DFT results

a-SiO$_2$ (4.1 OH/nm²), bis(tert-butylimido)bis(dimethylamido)molybdenum adsorbed on a full inhibitor layer of butylphosphonic acid (bound by BuPO3H2 + OH* → PC4H10O3* + H2O; 3.4 per nm²), A = 1.45 nm² per cell
functional: r2SCAN+rVV10
remark: not checked against measurements; one patch of a glass that a learned potential made; the slab has a lower form
adsorption energy for molecular (undissociated) adsorption, negative if favorable: -0.94 eV

clean W(110) surface, SiH3(NSi2H6) adsorbed, A = 1.13 nm² per cell
functional: rev-vdW-DF2//r2SCAN+rVV10
remark: this method missed its lab check on desorption
adsorption energy for molecular (undissociated) adsorption, negative if favorable: -5.99 eV